Calculated properties

AlScN2 [#186] by r2SCAN+rVV10 -> volume 11 Å³/atom